Relaxed structures from a DFT study of one He atom in amorphous Sc2O3

They can include metastable forms, forms that only their symmetry keeps from distorting, and reference structures, such as a clean host or a free molecule. Many lattices were held, and may come from another functional. Learned potentials proposed many of the starting structures, and made any amorphous part.

A cell of the film with one added He (1 He, 63 O and 42 Sc atoms), relaxed in r2SCAN+rVV10:
106
Lattice="11.0257 -0.1217 -0.1892 -0.119 10.6188 0.1694 -0.1896 0.1707 10.7749" pbc="T T T"
O 3.067 2.916 -0.002
O 9.727 8.741 -0.003
O 5.341 1.615 0.077
Sc 10.172 2.633 0.064
Sc 3.347 0.875 0.348
O 4.479 5.34 0.275
Sc 2.77 6.6 0.54
O 7.408 6.647 0.574
O 1.451 8.205 0.734
O 9.458 4.355 0.915
O 6.624 3.928 0.989
Sc 5.535 8.972 0.954
Sc 8.82 10.53 1.018
O 0.071 0.18 1.446
O 8.342 1.767 1.386
O 4.263 7.548 1.476
O 0.595 3.057 1.674
O 10.415 6.724 1.717
Sc 6.241 1.67 1.874
Sc 5.681 6.026 1.887
Sc 2.706 3.403 2.008
O 2.586 1.161 2.165
O 2.124 5.398 2.173
Sc 0.25 8.771 2.194
Sc 8.435 7.243 2.349
Sc 8.207 3.699 2.374
O 5.429 10.419 2.363
Sc 0.054 4.943 2.54
O 9.111 9.188 2.524
O 6.514 7.95 2.586
O 4.607 2.703 2.707
Sc 0.624 1.411 3.04
O 7.373 5.385 3.332
O 9.802 3.796 3.622
O 4.606 5.434 3.568
O 7.193 2.505 3.784
O 1.356 8.215 3.772
Sc 2.604 6.377 3.898
O 9.887 0.935 3.962
O 1.95 3.001 3.967
Sc 5.587 9.073 4.01
Sc 3.461 1.413 4.058
Sc 5.643 3.76 4.155
O 9.162 7.34 4.211
Sc 8.993 9.732 4.448
O 0.756 5.596 4.463
O 1.722 0.422 4.649
O 3.965 7.842 4.566
Sc 9.088 2.507 4.993
O 7.076 10.072 5.042
O 4.346 10.422 4.976
Sc 0.023 7.372 5.228
Sc 8.104 6.07 5.276
O 4.778 2.362 5.367
Sc 2.578 9.237 5.36
Sc 4.944 6.307 5.551
O 6.624 7.414 5.603
O 10.527 9.236 5.623
Sc 1.222 3.938 5.709
Sc 6.15 0.876 5.847
O 3.101 5.137 5.84
O 5.934 4.587 6.077
O 10.722 2.45 6.215
O 1.716 7.628 6.304
O 8.647 4.429 6.377
Sc 1.122 0.873 6.594
O 9.806 6.758 6.648
O 7.873 1.867 6.716
O 2.299 2.556 6.9
Sc 4.046 3.46 6.969
O 4.535 7.124 7.297
Sc 6.223 8.536 7.327
O 2.364 10.083 7.26
Sc 2.484 6.345 7.507
Sc 10.033 8.698 7.458
Sc 7.079 3.677 7.573
O 0.879 5.039 7.554
O 5.617 10.404 7.596
O 10.651 0.146 7.745
Sc 9.92 5.144 7.838
Sc 9.645 1.861 7.991
O 8.113 8.818 7.954
O 5.409 2.511 8.271
O 3.544 4.685 8.576
O 8.63 3.682 8.973
O 6.251 4.972 9.051
O 0.401 8.596 9.079
Sc 2.453 9.334 9.085
Sc 4.824 6.463 9.221
Sc 5.729 0.546 9.267
O 0.015 3.031 9.305
Sc 1.669 4.046 9.349
O 9.108 6.443 9.34
O 2.948 7.355 9.344
O 5.928 8.079 9.301
O 1.837 0.401 9.823
He 7.312 1.881 9.765
O 9.449 1.029 9.907
Sc 7.848 8.232 9.861
Sc 4.878 3.707 10.179
Sc -0.13 10.423 10.159
O 0.959 5.651 10.342
O 4.119 10.085 10.266
Sc 7.807 5.109 10.358
Sc 10.755 7.127 10.391
O 6.954 10.065 10.727

A cell of the film with one added He (1 He, 63 O and 42 Sc atoms), relaxed in r2SCAN+rVV10:
106
Lattice="11.0257 -0.1217 -0.1892 -0.119 10.6188 0.1694 -0.1896 0.1707 10.7749" pbc="T T T"
Sc 10.134 2.695 0.03
O 9.812 8.726 0.027
O 5.428 1.627 0.097
Sc 3.424 0.804 0.368
Sc 2.743 6.436 0.523
O 7.468 6.727 0.565
O 4.655 7.196 0.638
O 4.126 4.809 0.746
O 1.505 8.043 0.831
Sc 5.729 8.853 0.836
Sc 8.983 -0.063 0.881
O 6.642 4.045 1.036
O 9.452 4.375 0.952
O 8.341 1.791 1.379
O 0.094 0.119 1.494
O 0.608 3.063 1.63
O 10.371 6.699 1.76
Sc 6.268 1.61 1.919
Sc 2.821 3.474 1.871
Sc 5.685 5.844 1.855
O 2.624 1.19 2.16
Sc 0.232 8.708 2.209
He 3.254 9.185 2.233
O 2.071 5.443 2.262
O 5.537 10.343 2.295
Sc 8.221 3.683 2.403
Sc 8.382 7.205 2.399
O 8.983 9.166 2.525
Sc 0.066 4.913 2.576
O 6.347 7.816 2.587
O 4.658 2.677 2.731
Sc 0.668 1.436 3.006
O 7.406 5.359 3.383
O 9.811 3.752 3.648
O 4.615 5.435 3.594
O 7.194 2.475 3.822
O 1.343 8.203 3.795
O 9.886 0.901 3.926
O 1.97 3.036 3.969
Sc 2.582 6.319 4.014
Sc 5.608 9.088 3.984
Sc 3.451 1.472 4.054
Sc 5.653 3.76 4.199
O 9.166 7.354 4.25
O 0.721 5.567 4.533
O 3.979 7.845 4.532
Sc 9.009 9.702 4.464
O 1.739 0.452 4.667
O 4.364 10.449 4.919
Sc 9.103 2.444 4.988
O 7.09 10.044 5.076
Sc 0.035 7.365 5.248
Sc 8.152 6.044 5.333
Sc 2.59 9.249 5.345
O 4.757 2.383 5.412
Sc 4.984 6.34 5.575
O 6.679 7.394 5.622
O 10.571 9.24 5.633
Sc 1.218 3.914 5.723
Sc 6.153 0.892 5.832
O 3.138 5.125 5.865
O 5.954 4.603 6.117
O 10.739 2.403 6.198
O 1.769 7.608 6.278
O 8.674 4.413 6.471
Sc 1.153 0.878 6.62
O 7.873 1.867 6.729
O 9.857 6.734 6.681
Sc 4.065 3.488 7.014
O 2.288 2.599 7.056
O 4.583 7.171 7.33
Sc 6.32 8.588 7.291
O 2.388 10.075 7.259
O 0.911 5.042 7.536
Sc 2.511 6.331 7.519
Sc 10.124 8.68 7.465
Sc 7.073 3.691 7.643
O 5.653 10.437 7.59
O 10.7 0.15 7.773
Sc 9.967 5.096 7.892
O 8.216 8.863 7.928
Sc 9.616 1.829 7.988
O 5.443 2.527 8.303
O 3.571 4.719 8.644
O 8.521 3.636 9.091
O 0.448 8.583 9.128
Sc 2.513 9.31 9.078
O -0.102 3.161 9.206
O 6.182 5.045 9.156
O 6.057 8.144 9.243
Sc 5.819 0.576 9.276
Sc 1.693 3.938 9.252
Sc 4.841 6.63 9.301
O 2.897 7.309 9.31
O 9.152 6.422 9.351
Sc 7.966 8.236 9.828
O 1.884 0.29 9.894
O 9.489 1.048 9.925
Sc 4.842 3.687 10.205
O 4.221 10.068 10.246
Sc -0.102 10.412 10.171
O 0.991 5.575 10.335
Sc 7.796 5.141 10.396
O 2.832 2.885 10.621
Sc -0.23 7.206 10.61
O 7.056 10.08 10.688

A cell of the film with one added He (1 He, 63 O and 42 Sc atoms), relaxed in r2SCAN+rVV10:
106
Lattice="11.0257 -0.1217 -0.1892 -0.119 10.6188 0.1694 -0.1896 0.1707 10.7749" pbc="T T T"
O 5.392 1.623 0.037
O 3.065 2.881 0.052
O 9.692 8.74 0.119
Sc 10.146 2.447 0.168
O 4.509 5.355 0.262
Sc 3.427 0.794 0.465
Sc 2.892 6.576 0.588
O 7.43 6.729 0.747
O 1.705 8.241 0.661
Sc 5.663 8.995 0.785
O 10.859 0.555 0.987
O 6.602 3.961 0.982
O 9.418 4.308 0.985
Sc 8.699 10.476 1.073
O 8.203 1.722 1.395
O 10.685 6.82 1.676
O 4.656 7.532 1.68
O 0.545 3.135 1.813
Sc 6.147 1.576 1.88
Sc 5.746 5.762 1.857
Sc 2.602 3.398 2.016
Sc 8.804 7.627 2.05
O 4.959 10.441 2.136
O 2.379 1.019 2.191
O 2.141 5.406 2.197
Sc 0.656 8.862 2.207
O 7.31 9.19 2.323
Sc 8.134 3.592 2.409
Sc -0.012 4.982 2.586
O 9.863 9.334 2.642
O 4.496 2.626 2.673
Sc 0.491 1.428 3.066
O 7.087 5.055 3.46
He 6.439 7.297 3.458
O 4.522 5.353 3.593
O 9.632 3.943 3.723
Sc 5.385 9.181 3.748
O 7.052 2.311 3.819
O 1.522 8.185 3.807
O 9.723 1.026 3.944
O 9.098 7.171 3.936
Sc 3.332 1.365 4.033
O 1.878 2.947 4.037
Sc 2.638 6.296 3.969
Sc 5.542 3.663 4.184
Sc 8.837 9.794 4.297
O 0.725 5.601 4.479
O 4.05 7.816 4.596
O 1.652 0.359 4.738
O 4.284 10.396 4.863
Sc 9.013 2.547 5.073
Sc 8.176 5.879 5.103
Sc -0.055 7.436 5.088
O 6.875 9.838 5.072
O 4.624 2.261 5.392
Sc 2.603 9.206 5.481
O 10.297 9.21 5.492
Sc 4.993 6.245 5.583
Sc 6.108 0.834 5.765
Sc 1.166 3.952 5.758
O 6.777 7.094 5.801
O 3.035 5.15 5.876
O 5.783 4.431 6.142
O 10.687 2.466 6.208
O 8.597 4.376 6.399
O 1.562 7.657 6.365
O 9.803 6.739 6.526
Sc 1.143 0.93 6.67
O 7.803 1.843 6.715
Sc 4.018 3.441 6.989
O 2.216 2.618 7.056
Sc 6.303 8.532 7.196
O 4.472 7.154 7.25
O 2.344 10.084 7.345
Sc 10.07 8.704 7.364
Sc 2.422 6.362 7.528
O 5.595 10.386 7.526
Sc 7.034 3.672 7.612
O 0.81 5.031 7.629
O 10.639 0.172 7.718
Sc 9.854 5.209 7.802
O 8.178 8.85 7.898
Sc 9.562 1.883 8.025
O 5.392 2.53 8.3
O 3.526 4.682 8.596
O 8.635 3.718 8.977
O 6.27 4.969 9.092
Sc 4.832 6.445 9.132
O 0.335 8.655 9.119
Sc 5.764 0.593 9.172
O 6.022 7.988 9.215
Sc 2.415 9.333 9.208
O 0.037 2.845 9.445
Sc 1.644 3.975 9.36
O 9.155 6.469 9.386
O 2.988 7.355 9.375
O 9.157 1.007 9.784
Sc 7.897 8.258 9.759
O 1.809 0.35 9.999
Sc -0.242 10.562 10.126
Sc 4.864 3.688 10.167
O 4.166 10.076 10.201
Sc 7.852 5.114 10.393
O 1.073 5.669 10.373
O 6.96 10.094 10.495
Sc -0.146 7.28 10.565

A cell of the film with one added He (1 He, 63 O and 42 Sc atoms), relaxed in r2SCAN+rVV10:
106
Lattice="10.5158 -0.1217 0.1076 -0.1169 10.9797 0.0817 0.1047 0.0824 10.8449" pbc="T T T"
Sc 0.835 6.759 0.212
O 5.007 7.859 0.278
O 3.889 1.463 0.427
O 6.133 10.671 0.808
O 7.834 8.085 0.902
O 3.513 9.98 0.927
Sc 10.204 1.317 1.024
O 8.158 5.372 1.167
Sc 6.709 3.818 1.261
O 2.583 6.859 1.374
O 10.419 8.242 1.424
O 8.886 10.638 1.445
Sc 2.609 2.787 1.498
Sc 9.785 4.185 1.495
O 5.525 5.505 1.467
O 1.21 0.234 1.798
O 8.432 2.603 1.806
Sc 4.769 0.516 2.016
O 0.139 5.919 2.133
Sc 3.904 8.411 2.079
O 0.595 2.95 2.209
Sc 7.196 9.583 2.229
Sc 8.885 6.947 2.313
O 5.85 2.428 2.443
O 3.187 4.288 2.77
Sc 10.363 9.755 2.782
O 3.341 1.615 3.076
Sc 2.068 5.897 3.132
O 5.803 8.351 3.052
Sc 5.512 6.334 3.339
O 6.505 -0.008 3.449
O 3.854 10.034 3.395
Sc 7.63 1.672 3.499
O 8.691 8.707 3.513
O 7.522 6.243 3.839
O 3.53 7.205 3.799
Sc 4.508 3.132 3.877
O 9.43 0.763 4.044
Sc 2.494 0.126 4.215
Sc 0.142 2.625 4.154
O 0.954 9.622 4.419
O 9.245 3.954 4.523
O 5.356 4.831 4.62
O 1.091 6.643 4.766
Sc 5.302 9.816 4.873
O 6.855 2.673 5.047
Sc 8.034 7.815 5.204
O 1.196 1.252 5.276
O 1.253 3.862 5.293
Sc 7.449 4.708 5.311
Sc 2.308 8.157 5.34
O 3.815 2.782 5.672
Sc 10.454 5.163 5.733
O 3.405 10.068 5.896
Sc 9.99 10.65 5.865
O 6.301 8.383 5.966
O 8.745 6.232 6.195
O 6.019 0.096 6.371
Sc 4.449 4.551 6.541
O 8.936 8.954 6.648
Sc 2.072 2.545 6.688
O 3.779 6.678 6.711
Sc 6.945 1.886 6.85
O 6.291 5.545 6.887
O 8.646 0.652 7.002
O 1.43 8.067 7.122
O 0.549 10.828 7.432
O 8.169 3.469 7.517
Sc 5.504 7.318 7.61
Sc 4.16 10.929 7.647
O 5.48 3.175 7.748
O 2.777 4.321 7.742
O 0.149 5.536 7.696
Sc 7.31 9.828 7.694
Sc 2.102 6.279 7.781
O 0.525 2.766 8.129
Sc 9.209 7.055 8.067
O 3.205 1.626 8.307
O 5.283 9.236 8.296
Sc 1.252 9.42 8.549
Sc 9.997 0.859 8.629
Sc 6.729 4.515 8.571
O 7.481 7.937 8.777
Sc 9.58 3.961 8.878
O 5.819 0.748 9.062
O 3.037 10.073 9.231
O 8.323 5.569 9.317
O 5.489 5.992 9.375
Sc 4.625 2.431 9.504
Sc 1.839 3.749 9.505
O 8.242 10.55 9.462
O 10.413 7.9 9.588
O 2.417 6.462 9.687
O 9.204 2.096 10.121
O 0.369 10.739 10.067
O 6.526 3.133 10.304
Sc 4.948 9.735 10.252
Sc 7.368 1.086 10.372
O 0.324 4.794 10.481
O 3.503 4.012 10.638
Sc 7.023 6.831 10.556
Sc 2.381 0.295 10.745
O 1.485 2.188 10.745
Sc 9.36 9.308 10.71
He 1.965 8.717 10.788
Sc 4.069 6.008 10.879

A cell of the film with one added He (1 He, 63 O and 42 Sc atoms), relaxed in r2SCAN+rVV10:
106
Lattice="10.5158 -0.1217 0.1076 -0.1169 10.9797 0.0817 0.1047 0.0824 10.8449" pbc="T T T"
Sc 0.891 6.81 0.19
O 5.042 7.858 0.296
O 3.881 1.445 0.45
O 6.124 10.657 0.821
O 7.846 8.055 0.916
O 3.498 9.938 0.951
Sc 10.185 1.294 1.088
O 8.197 5.345 1.128
Sc 6.746 3.814 1.274
Sc 9.847 4.165 1.324
O 5.56 5.502 1.44
O 2.612 6.814 1.375
O 10.432 8.238 1.406
Sc 2.629 2.795 1.51
O 8.87 10.619 1.466
O 8.47 2.605 1.828
O 1.197 0.22 1.876
Sc 4.766 0.496 2.038
O 0.162 5.872 2.05
Sc 3.929 8.377 2.092
O 0.613 2.984 2.206
Sc 7.18 9.545 2.233
Sc 8.91 6.896 2.307
O 5.869 2.406 2.434
He 1.869 8.785 2.492
O 3.256 4.273 2.77
Sc 10.327 9.744 2.819
O 3.353 1.612 3.095
Sc 2.078 5.85 3.125
O 5.803 8.324 3.08
Sc 5.507 6.296 3.334
O 3.836 10.019 3.427
O 6.497 -0.031 3.463
Sc 7.627 1.65 3.498
O 8.681 8.671 3.502
O 7.521 6.212 3.824
O 3.533 7.161 3.807
Sc 4.553 3.105 3.899
O 9.431 0.761 4.033
Sc 0.12 2.659 4.137
Sc 2.463 0.138 4.22
O 0.898 9.664 4.487
O 9.241 3.958 4.582
O 5.36 4.82 4.641
O 1.031 6.716 4.654
Sc 5.275 9.828 4.905
O 6.836 2.658 5.037
O 1.29 3.933 5.208
Sc 7.989 7.816 5.19
O 1.177 1.294 5.281
Sc 7.45 4.699 5.338
Sc 2.285 8.149 5.348
O 3.83 2.777 5.694
Sc 10.46 5.225 5.689
O 3.374 10.092 5.931
Sc 9.988 10.655 5.885
O 6.27 8.395 5.985
O 8.729 6.253 6.177
O 5.987 0.116 6.393
Sc 2.06 2.605 6.618
Sc 4.441 4.573 6.555
O 8.897 8.963 6.635
O 3.745 6.69 6.721
Sc 6.937 1.895 6.856
O 6.276 5.564 6.896
O 8.626 0.659 7.031
O 1.378 8.045 7.097
O 8.157 3.499 7.482
O 0.535 10.797 7.457
O 0.134 5.572 7.634
Sc 5.478 7.333 7.628
O 2.744 4.354 7.734
Sc 7.289 9.836 7.703
Sc 4.13 10.964 7.672
O 5.474 3.184 7.769
Sc 2.094 6.296 7.845
Sc 9.198 7.088 8.04
O 0.495 2.74 8.065
O 5.25 9.255 8.302
O 3.152 1.723 8.377
Sc 6.739 4.523 8.572
Sc 1.268 9.384 8.568
Sc 9.992 0.838 8.653
Sc 9.62 4.007 8.803
O 7.465 7.949 8.778
O 5.814 0.749 9.085
O 8.339 5.578 9.299
O 3.021 10.098 9.265
Sc 1.882 3.508 9.439
O 5.493 5.995 9.37
O 8.242 10.548 9.481
Sc 4.666 2.431 9.551
O 10.408 7.895 9.58
O 2.513 6.802 9.672
O 0.373 10.702 10.091
O 9.23 2.101 10.153
O 6.55 3.132 10.318
O 0.449 4.797 10.345
Sc 4.931 9.725 10.264
Sc 7.383 1.073 10.395
O 3.483 4.02 10.612
Sc 7.026 6.822 10.564
Sc 9.364 9.286 10.72
Sc 2.358 0.243 10.808
O 1.463 2.122 10.801
Sc 4.073 6.02 10.855

A cell of the film with one added He (1 He, 63 O and 42 Sc atoms), relaxed in r2SCAN+rVV10:
106
Lattice="10.5158 -0.1217 0.1076 -0.1169 10.9797 0.0817 0.1047 0.0824 10.8449" pbc="T T T"
Sc 0.824 6.781 0.233
O 5.002 7.863 0.261
O 3.88 1.452 0.404
O 6.098 10.679 0.782
O 7.825 8.114 0.874
O 3.468 9.971 0.916
Sc 10.191 1.38 0.994
Sc 6.721 3.826 1.236
O 8.161 5.409 1.207
O 2.577 6.892 1.341
O 5.528 5.515 1.436
O 10.417 8.297 1.421
O 8.864 10.691 1.413
Sc 2.603 2.782 1.486
Sc 9.781 4.243 1.67
O 1.202 0.275 1.819
O 8.444 2.628 1.8
Sc 4.769 0.538 2.003
Sc 3.898 8.421 2.052
O 0.609 2.96 2.231
O 0.152 6.01 2.232
Sc 7.176 9.617 2.202
Sc 8.861 7.014 2.303
O 5.858 2.454 2.43
O 3.174 4.3 2.772
Sc 10.322 9.822 2.783
O 5.811 8.363 3.026
O 3.346 1.62 3.068
Sc 2.105 5.912 3.149
Sc 5.529 6.351 3.312
O 6.498 0.027 3.424
O 3.886 10.047 3.367
Sc 7.634 1.691 3.49
O 8.619 8.789 3.494
O 7.531 6.278 3.84
O 3.563 7.225 3.769
Sc 4.502 3.146 3.869
O 9.428 0.733 4.038
Sc 2.478 0.076 4.149
Sc 0.14 2.564 4.159
He 10.096 7.274 4.33
O 9.25 3.964 4.427
O 0.956 9.547 4.381
O 5.369 4.847 4.597
Sc 5.323 9.826 4.845
O 6.867 2.683 5.048
O 1.378 6.399 5.005
O 1.225 1.177 5.249
Sc 8.036 7.829 5.202
Sc 7.45 4.723 5.283
O 1.136 3.712 5.419
Sc 2.423 8.112 5.402
O 3.779 2.833 5.652
Sc 10.455 5.083 5.789
O 3.428 10.02 5.869
Sc 10.015 10.62 5.867
O 6.317 8.398 5.962
O 8.763 6.222 6.193
O 6.018 0.097 6.353
Sc 4.44 4.553 6.532
Sc 2.068 2.475 6.735
O 3.793 6.72 6.72
O 8.96 8.938 6.651
Sc 6.945 1.885 6.85
O 6.3 5.542 6.871
O 8.652 0.643 6.978
O 1.429 8.081 7.133
O 0.563 10.857 7.434
O 8.181 3.452 7.544
Sc 5.535 7.317 7.615
Sc 4.17 10.883 7.627
O 5.473 3.178 7.731
O 2.783 4.309 7.746
Sc 2.082 6.267 7.731
Sc 7.316 9.825 7.682
O 0.134 5.513 7.753
Sc 9.211 7.036 8.077
O 0.537 2.776 8.191
O 3.239 1.551 8.263
O 5.289 9.232 8.298
Sc 9.986 0.873 8.613
Sc 6.722 4.511 8.561
Sc 1.234 9.425 8.558
O 7.475 7.92 8.749
O 5.822 0.749 9.033
Sc 9.557 3.939 8.954
O 8.303 5.563 9.344
O 3.01 10.022 9.25
O 5.478 5.997 9.36
O 8.237 10.543 9.441
Sc 4.604 2.42 9.477
Sc 1.82 3.873 9.543
O 10.421 7.906 9.605
O 2.347 6.333 9.678
O 9.176 2.084 10.108
O 0.36 10.764 10.062
Sc 4.917 9.735 10.246
O 6.514 3.128 10.289
Sc 7.352 1.074 10.35
O 3.515 4.011 10.645
O 0.271 4.8 10.598
Sc 7.011 6.834 10.56
O 1.492 2.222 10.737
Sc 9.366 9.335 10.71
Sc 2.355 0.287 10.752
Sc 4.058 6.013 10.86

A cell of the film with one added He (1 He, 63 O and 42 Sc atoms), relaxed in r2SCAN+rVV10:
106
Lattice="10.5158 -0.1217 0.1076 -0.1169 10.9797 0.0817 0.1047 0.0824 10.8449" pbc="T T T"
Sc 0.885 6.809 0.19
O 5.042 7.865 0.298
O 3.885 1.448 0.434
O 6.129 10.665 0.818
O 7.861 8.055 0.924
O 3.498 9.951 0.939
Sc 10.188 1.295 1.082
O 8.186 5.348 1.15
Sc 6.734 3.816 1.275
O -0.043 8.366 1.305
Sc 9.831 4.169 1.377
O 5.546 5.504 1.447
O 2.603 6.867 1.373
Sc 2.622 2.8 1.492
O 8.89 10.613 1.474
O 8.457 2.594 1.82
O 1.219 0.223 1.886
Sc 4.776 0.515 2.028
O 0.164 5.891 2.053
Sc 3.904 8.403 2.09
O 0.61 2.97 2.199
Sc 7.188 9.555 2.237
Sc 8.908 6.9 2.321
O 5.86 2.425 2.452
O 3.216 4.296 2.76
Sc 10.36 9.716 2.797
O 3.35 1.628 3.072
Sc 2.068 5.894 3.11
O 5.796 8.344 3.075
Sc 5.502 6.322 3.329
O 3.842 10.037 3.402
O 6.502 -0.022 3.459
Sc 7.627 1.658 3.506
O 8.693 8.679 3.507
O 7.508 6.242 3.823
O 3.524 7.194 3.808
Sc 4.514 3.137 3.878
O 9.424 0.788 4.068
Sc 0.13 2.669 4.134
Sc 2.447 0.134 4.157
O 0.919 9.629 4.448
O 9.255 4.039 4.476
O 5.363 4.83 4.625
O 1.038 6.708 4.668
Sc 5.272 9.826 4.891
O 6.89 2.671 5.064
Sc 7.999 7.822 5.196
O 1.204 1.274 5.258
O 1.261 3.909 5.258
Sc 7.451 4.715 5.305
Sc 2.287 8.165 5.34
O 3.826 2.797 5.679
Sc 10.458 5.231 5.684
O 3.372 10.069 5.906
Sc 9.987 10.643 5.878
O 6.28 8.401 5.984
He 9.716 2.416 6.172
O 8.726 6.247 6.182
O 5.97 0.113 6.378
Sc 2.072 2.572 6.637
Sc 4.444 4.572 6.55
O 8.916 8.953 6.64
O 3.756 6.681 6.72
Sc 6.913 1.883 6.876
O 6.284 5.557 6.892
O 8.595 0.611 7.055
O 1.382 8.045 7.099
O 0.534 10.81 7.448
O 8.154 3.463 7.54
O 0.131 5.559 7.649
Sc 5.485 7.326 7.622
O 2.753 4.34 7.743
Sc 7.293 9.831 7.704
Sc 4.124 10.936 7.654
O 5.466 3.19 7.767
Sc 2.095 6.287 7.827
Sc 9.203 7.075 8.048
O 0.504 2.734 8.099
O 3.17 1.681 8.343
O 5.254 9.247 8.302
Sc 6.735 4.521 8.576
Sc 1.259 9.387 8.56
Sc 9.985 0.831 8.663
Sc 9.611 3.996 8.841
O 7.471 7.944 8.782
O 5.825 0.753 9.064
O 8.336 5.577 9.313
O 3.016 10.078 9.26
O 5.493 6.001 9.375
Sc 4.651 2.426 9.53
Sc 1.864 3.557 9.456
O 8.241 10.537 9.5
O 10.41 7.895 9.587
O 2.499 6.744 9.67
O 0.373 10.706 10.089
O 9.226 2.091 10.158
O 6.536 3.132 10.321
Sc 4.935 9.727 10.26
Sc 7.377 1.08 10.388
O 0.423 4.788 10.384
O 3.483 4.025 10.617
Sc 7.029 6.828 10.565
Sc 9.367 9.29 10.724
Sc 2.361 0.243 10.798
O 1.47 2.124 10.789
Sc 4.074 6.029 10.859

A cell of the film with one added He (1 He, 63 O and 42 Sc atoms), relaxed in r2SCAN+rVV10:
106
Lattice="10.5158 -0.1217 0.1076 -0.1169 10.9797 0.0817 0.1047 0.0824 10.8449" pbc="T T T"
Sc 0.882 6.807 0.188
O 5.019 7.849 0.304
O 3.875 1.445 0.447
O 6.117 10.637 0.826
O 7.853 8.029 0.925
O 3.476 9.942 0.957
Sc 10.177 1.273 1.091
O 8.2 5.321 1.142
Sc 6.759 3.78 1.258
Sc 9.852 4.145 1.317
O -0.053 8.352 1.31
O 5.582 5.48 1.364
O 2.592 6.819 1.371
Sc 2.628 2.803 1.503
O 8.864 10.596 1.472
O 8.476 2.579 1.827
O 1.196 0.212 1.893
Sc 4.762 0.489 2.031
O 0.152 5.858 2.043
Sc 3.873 8.383 2.11
O 0.616 2.978 2.21
Sc 7.163 9.514 2.244
Sc 8.908 6.871 2.321
O 5.869 2.389 2.426
O 3.27 4.288 2.757
Sc 10.341 9.705 2.804
O 3.345 1.61 3.081
Sc 2.045 5.845 3.119
O 5.771 8.288 3.069
Sc 5.492 6.247 3.25
O 3.837 10.02 3.427
O 6.494 -0.048 3.469
Sc 7.623 1.635 3.501
O 8.68 8.654 3.505
O 7.492 6.213 3.814
O 3.453 7.173 3.786
Sc 4.548 3.083 3.898
O 9.417 0.756 4.05
Sc 0.104 2.643 4.131
Sc 2.447 0.125 4.18
O 0.912 9.622 4.449
O 9.22 3.947 4.567
O 5.356 4.792 4.602
O 0.992 6.685 4.667
Sc 5.269 9.864 4.939
O 6.823 2.647 5.033
He 5.263 6.975 5.123
O 1.266 3.907 5.211
Sc 8.004 7.823 5.207
O 1.172 1.271 5.265
Sc 7.43 4.698 5.313
Sc 2.239 8.146 5.325
O 3.814 2.777 5.691
Sc 10.435 5.195 5.704
O 3.361 10.094 5.926
Sc 9.987 10.647 5.888
O 6.365 8.533 6.076
O 8.709 6.24 6.176
O 5.945 0.156 6.405
Sc 2.044 2.587 6.609
Sc 4.424 4.57 6.551
O 8.947 8.94 6.655
O 3.744 6.69 6.757
Sc 6.932 1.901 6.856
O 6.26 5.573 6.877
O 8.614 0.637 7.02
O 1.361 8.044 7.096
O 8.153 3.497 7.482
O 0.54 10.807 7.459
O 0.115 5.569 7.642
O 2.724 4.35 7.719
Sc 5.487 7.341 7.677
Sc 7.278 9.823 7.678
Sc 4.103 10.968 7.681
O 5.463 3.188 7.765
Sc 2.082 6.296 7.842
Sc 9.192 7.086 8.043
O 0.478 2.732 8.059
O 5.227 9.262 8.314
O 3.134 1.73 8.388
Sc 6.733 4.529 8.553
Sc 1.253 9.378 8.569
Sc 9.978 0.831 8.654
Sc 9.612 4.001 8.816
O 7.446 7.935 8.778
O 5.796 0.745 9.099
O 8.325 5.569 9.312
O 3 10.099 9.272
Sc 1.88 3.486 9.423
O 5.481 5.997 9.359
O 8.235 10.537 9.483
Sc 4.665 2.433 9.554
O 10.393 7.891 9.587
O 2.501 6.813 9.666
O 0.357 10.701 10.099
O 9.222 2.09 10.154
O 6.553 3.121 10.303
O 0.447 4.786 10.34
Sc 4.913 9.718 10.274
Sc 7.373 1.052 10.393
O 3.474 4.021 10.6
Sc 7.014 6.792 10.588
Sc 9.35 9.282 10.724
Sc 2.345 0.241 10.811
O 1.453 2.118 10.807
Sc 4.052 6.028 10.838
